Li3Nb4O12 in P1 / DFT-r2SCAN / Pugh ratio (K/G): 1.63 / longitudinal sound velocity: 6.25 km s⁻¹ / v_t: 3.63 km s⁻¹ / Debye velocity: 4.03 km s⁻¹ / Debye temperature θ_D: 534 K / minimum lattice thermal conductivity: 1.5 W/(m·K)
Hf4AlSnN2 in P-6m2 / DFT-r2SCAN (remark: metallic, and in good metals electrons carry most of the heat) / Pugh ratio (K/G): 1.59 / longitudinal sound velocity: 5.14 km s⁻¹ / v_t: 3.01 km s⁻¹ / Debye velocity: 3.33 km s⁻¹ / Debye temperature θ_D: 393 K / minimum lattice thermal conductivity: 0.97 W/(m·K)
Sc4RuRh2 in R-3m / DFT-r2SCAN (remark: metallic, and in good metals electrons carry most of the heat) / Pugh ratio (K/G): 3.16 / longitudinal sound velocity: 5.12 km s⁻¹ / v_t: 2.42 km s⁻¹ / Debye velocity: 2.72 km s⁻¹ / Debye temperature θ_D: 306 K / minimum lattice thermal conductivity: 0.79 W/(m·K)
TaMo3 in Imma / DFT-r2SCAN (remark: metallic, and in good metals electrons carry most of the heat) / Pugh ratio (K/G): 2.16 / longitudinal sound velocity: 5.88 km s⁻¹ / v_t: 3.15 km s⁻¹ / Debye velocity: 3.51 km s⁻¹ / Debye temperature θ_D: 414 K / minimum lattice thermal conductivity: 1.1 W/(m·K)
CaPd6Al4 in P-6m2 / DFT-r2SCAN (remark: metallic, and in good metals electrons carry most of the heat) / Pugh ratio (K/G): 2.49 / longitudinal sound velocity: 5.29 km s⁻¹ / v_t: 2.71 km s⁻¹ / Debye velocity: 3.03 km s⁻¹ / Debye temperature θ_D: 357 K / minimum lattice thermal conductivity: 0.93 W/(m·K)
IrBiAs in P21/c / DFT-r2SCAN / Pugh ratio (K/G): 1.63 / longitudinal sound velocity: 4.37 km s⁻¹ / v_t: 2.54 km s⁻¹ / Debye velocity: 2.82 km s⁻¹ / Debye temperature θ_D: 303 K / minimum lattice thermal conductivity: 0.69 W/(m·K)
BaAgInSn2 in I4mm / DFT-r2SCAN (remark: metallic, and in good metals electrons carry most of the heat) / Pugh ratio (K/G): 2.72 / longitudinal sound velocity: 3.25 km s⁻¹ / v_t: 1.61 km s⁻¹ / Debye velocity: 1.81 km s⁻¹ / Debye temperature θ_D: 176 K / minimum lattice thermal conductivity: 0.38 W/(m·K)
NbPd5As in P4/mmm / DFT-r2SCAN (remark: metallic, and in good metals electrons carry most of the heat) / Pugh ratio (K/G): 3.83 / longitudinal sound velocity: 4.73 km s⁻¹ / v_t: 2.08 km s⁻¹ / Debye velocity: 2.35 km s⁻¹ / Debye temperature θ_D: 278 K / minimum lattice thermal conductivity: 0.78 W/(m·K)
BiScS2 in P2/c / r²SCAN+rVV10 (remark: metallic, and in good metals electrons carry most of the heat) / Pugh ratio (K/G): 3.50 / longitudinal sound velocity: 4.15 km s⁻¹ / v_t: 1.89 km s⁻¹ / Debye velocity: 2.13 km s⁻¹ / Debye temperature θ_D: 219 K / minimum lattice thermal conductivity: 0.52 W/(m·K)
V2Ni9Zn in P4/mmm / DFT-r2SCAN (remark: metallic, and in good metals electrons carry most of the heat) / Pugh ratio (K/G): 2.03 / longitudinal sound velocity: 6.47 km s⁻¹ / v_t: 3.53 km s⁻¹ / Debye velocity: 3.93 km s⁻¹ / Debye temperature θ_D: 528 K / minimum lattice thermal conductivity: 1.5 W/(m·K)
Zr6CP2 in C2/m / DFT-r2SCAN (remark: metallic, and in good metals electrons carry most of the heat) / Pugh ratio (K/G): 1.84 / longitudinal sound velocity: 6.21 km s⁻¹ / v_t: 3.49 km s⁻¹ / Debye velocity: 3.88 km s⁻¹ / Debye temperature θ_D: 439 K / minimum lattice thermal conductivity: 1.1 W/(m·K)
Sr2ScNbO6 in P21/c / DFT-r2SCAN / Pugh ratio (K/G): 1.82 / longitudinal sound velocity: 7.36 km s⁻¹ / v_t: 4.14 km s⁻¹ / Debye velocity: 4.61 km s⁻¹ / Debye temperature θ_D: 582 K / minimum lattice thermal conductivity: 1.6 W/(m·K)
Zr2Ni4AlSi3 in P-4m2 / DFT-r2SCAN (remark: metallic, and in good metals electrons carry most of the heat) / Pugh ratio (K/G): 2.38 / longitudinal sound velocity: 6.62 km s⁻¹ / v_t: 3.43 km s⁻¹ / Debye velocity: 3.84 km s⁻¹ / Debye temperature θ_D: 477 K / minimum lattice thermal conductivity: 1.3 W/(m·K)
Co2Ir in Immm / DFT-r2SCAN (remark: metallic, and in good metals electrons carry most of the heat) / Pugh ratio (K/G): 2.14 / longitudinal sound velocity: 5.16 km s⁻¹ / v_t: 2.77 km s⁻¹ / Debye velocity: 3.09 km s⁻¹ / Debye temperature θ_D: 398 K / minimum lattice thermal conductivity: 1.1 W/(m·K)
YPt2Ge2 in P4/nmm / DFT-r2SCAN (remark: metallic, and in good metals electrons carry most of the heat) / Pugh ratio (K/G): 6.94 / longitudinal sound velocity: 3.90 km s⁻¹ / v_t: 1.35 km s⁻¹ / Debye velocity: 1.54 km s⁻¹ / Debye temperature θ_D: 174 K / minimum lattice thermal conductivity: 0.53 W/(m·K)
ScAuIn in P-62m / DFT-r2SCAN (remark: metallic, and in good metals electrons carry most of the heat) / Pugh ratio (K/G): 1.90 / longitudinal sound velocity: 4.28 km s⁻¹ / v_t: 2.38 km s⁻¹ / Debye velocity: 2.65 km s⁻¹ / Debye temperature θ_D: 289 K / minimum lattice thermal conductivity: 0.67 W/(m·K)
LaTiTaO6 in C2 / DFT-r2SCAN / Pugh ratio (K/G): 2.26 / longitudinal sound velocity: 5.59 km s⁻¹ / v_t: 2.95 km s⁻¹ / Debye velocity: 3.29 km s⁻¹ / Debye temperature θ_D: 415 K / minimum lattice thermal conductivity: 1.1 W/(m·K)
C12H14Cu3N16O6 in P-1 / r²SCAN+rVV10 / Pugh ratio (K/G): 1.96 / longitudinal sound velocity: 3.66 km s⁻¹ / v_t: 2.02 km s⁻¹ / Debye velocity: 2.25 km s⁻¹ / Debye temperature θ_D: 307 K / minimum lattice thermal conductivity: 0.90 W/(m·K)
Pd3RhTe6 in R3 / DFT-r2SCAN (remark: metallic, and in good metals electrons carry most of the heat) / Pugh ratio (K/G): 4.47 / longitudinal sound velocity: 3.68 km s⁻¹ / v_t: 1.53 km s⁻¹ / Debye velocity: 1.73 km s⁻¹ / Debye temperature θ_D: 177 K / minimum lattice thermal conductivity: 0.44 W/(m·K)
chalcopyrite Ga0.5Al0.5As / DFT-r2SCAN / Pugh ratio (K/G): 1.61 / longitudinal sound velocity: 5.50 km s⁻¹ / v_t: 3.21 km s⁻¹ / Debye velocity: 3.56 km s⁻¹ / Debye temperature θ_D: 373 K / minimum lattice thermal conductivity: 0.82 W/(m·K)
KYS2 in R-3m / r²SCAN+rVV10 / Pugh ratio (K/G): 1.53 / longitudinal sound velocity: 5.43 km s⁻¹ / v_t: 3.21 km s⁻¹ / Debye velocity: 3.55 km s⁻¹ / Debye temperature θ_D: 360 K / minimum lattice thermal conductivity: 0.76 W/(m·K)
C6H12N2S2 in P21/c / r²SCAN+rVV10 / Pugh ratio (K/G): 2.02 / longitudinal sound velocity: 4.04 km s⁻¹ / v_t: 2.21 km s⁻¹ / Debye velocity: 2.46 km s⁻¹ / Debye temperature θ_D: 354 K / minimum lattice thermal conductivity: 1.1 W/(m·K)
TaNbAu in P21/m / DFT-r2SCAN (remark: metallic, and in good metals electrons carry most of the heat) / Pugh ratio (K/G): 2.98 / longitudinal sound velocity: 4.37 km s⁻¹ / v_t: 2.10 km s⁻¹ / Debye velocity: 2.36 km s⁻¹ / Debye temperature θ_D: 271 K / minimum lattice thermal conductivity: 0.70 W/(m·K)
V4SiC2As in P-6m2 / DFT-r2SCAN (remark: metallic, and in good metals electrons carry most of the heat) / Pugh ratio (K/G): 1.90 / longitudinal sound velocity: 7.83 km s⁻¹ / v_t: 4.36 km s⁻¹ / Debye velocity: 4.85 km s⁻¹ / Debye temperature θ_D: 640 K / minimum lattice thermal conductivity: 1.8 W/(m·K)
TiAuSn in P63mc / DFT-r2SCAN (remark: metallic, and in good metals electrons carry most of the heat) / Pugh ratio (K/G): 2.70 / longitudinal sound velocity: 3.59 km s⁻¹ / v_t: 1.79 km s⁻¹ / Debye velocity: 2.00 km s⁻¹ / Debye temperature θ_D: 221 K / minimum lattice thermal conductivity: 0.55 W/(m·K)
La2In3Ge3 in Pmmm / DFT-r2SCAN (remark: metallic, and in good metals electrons carry most of the heat) / Pugh ratio (K/G): 2.02 / longitudinal sound velocity: 3.83 km s⁻¹ / v_t: 2.09 km s⁻¹ / Debye velocity: 2.33 km s⁻¹ / Debye temperature θ_D: 239 K / minimum lattice thermal conductivity: 0.53 W/(m·K)
CeMgPa2O8 in I-4m2 / DFT-r2SCAN / Pugh ratio (K/G): 3.06 / longitudinal sound velocity: 5.82 km s⁻¹ / v_t: 2.78 km s⁻¹ / Debye velocity: 3.12 km s⁻¹ / Debye temperature θ_D: 400 K / minimum lattice thermal conductivity: 1.2 W/(m·K)
SrRu2Ga3 in Cmcm / DFT-r2SCAN (remark: metallic, and in good metals electrons carry most of the heat) / Pugh ratio (K/G): 2.70 / longitudinal sound velocity: 4.56 km s⁻¹ / v_t: 2.27 km s⁻¹ / Debye velocity: 2.55 km s⁻¹ / Debye temperature θ_D: 285 K / minimum lattice thermal conductivity: 0.72 W/(m·K)
Ca2RuRhSi2 in P-4m2 / DFT-r2SCAN (remark: metallic, and in good metals electrons carry most of the heat) / Pugh ratio (K/G): 1.46 / longitudinal sound velocity: 5.62 km s⁻¹ / v_t: 3.36 km s⁻¹ / Debye velocity: 3.72 km s⁻¹ / Debye temperature θ_D: 410 K / minimum lattice thermal conductivity: 0.94 W/(m·K)
GaAl2N3 in Cm / DFT-r2SCAN / Pugh ratio (K/G): 1.64 / longitudinal sound velocity: 9.36 km s⁻¹ / v_t: 5.42 km s⁻¹ / Debye velocity: 6.02 km s⁻¹ / Debye temperature θ_D: 812 K / minimum lattice thermal conductivity: 2.3 W/(m·K)
In2SiSeS2 in P-1 / r²SCAN+rVV10 / Pugh ratio (K/G): 2.04 / longitudinal sound velocity: 2.74 km s⁻¹ / v_t: 1.49 km s⁻¹ / Debye velocity: 1.67 km s⁻¹ / Debye temperature θ_D: 168 K / minimum lattice thermal conductivity: 0.36 W/(m·K)
MgGe2VO6 in P21/c / r²SCAN+U / Pugh ratio (K/G): 2.17 / longitudinal sound velocity: 6.60 km s⁻¹ / v_t: 3.53 km s⁻¹ / Debye velocity: 3.94 km s⁻¹ / Debye temperature θ_D: 518 K / minimum lattice thermal conductivity: 1.5 W/(m·K)